First-principles data

r2SCAN predicts that Fe3Si4 [C2/m] (spins alternating (010) planes) has a net moment of 0.00 μB per atom. PBEsol gives orthorhombic Ni2Au4VTa [C222] a net moment of 0.31 μB per atom. PBEsol+SOC predicts that hexagonal CoFe3Nb2 [P63/mmc] has a net moment of 0.37 μB per atom. rev-vdW-DF2+SOC gives MnFeS2 [P-4m2] (-1% biaxial strain in the (001) plane) (remark: not the ground state; doubtful: the run may have ended in a false, metastable or unconverged electronic or spin state) a net moment of 0.21 μB per atom. HSE06 gives KRuO3 [P21/c] (+1% biaxial strain in the (001) plane, other dimensions held) (remark: doubtful: two programs disagree under PBEsol) a net moment of 0.20 μB per atom. TASK predicts that trigonal ScMnSb2 [P-3m1] has a net moment of 1.02 μB per atom. rev-vdW-DF2+U predicts that Cs2CrClBr5 [I4mm] has a net moment of 0.30 μB per atom. PBEsol predicts that tetragonal Zn2SmGe2 [I4/mmm] has a net moment of 1.19 μB per atom. PBEsol+SOC predicts that tetragonal InCo2FeN [P4/mmm] has a net moment of 0.62 μB per atom. rVV10 predicts that MnVSe3 [P21/m] (+2.25% biaxial strain in the (001) plane, other dimensions held) has a net moment of 0.00 μB per atom. HSE06 predicts that tetragonal SnPt6Co [P4/mmm] has a net moment of 0.53 μB per atom. PBEsol+SOC predicts that tetragonal ZnMnLa2As2S2 [P-4m2] has a net moment of 0.00 μB per atom. PBEsol+U gives cubic Laves phase Rh2Eu (-2.4% biaxial strain parallel to (001)) a net moment of 2.20 μB per atom. HSE06 predicts that monoclinic Sn3ReS6Se2 [Pm] has a net moment of 0.13 μB per atom. HISS gives monoclinic Ga3Al3Mn2 [P2/m] a net moment of 0.83 μB per atom. sX-LDA gives trigonal CrCdTlBr6 [P312] a net moment of 0.33 μB per atom.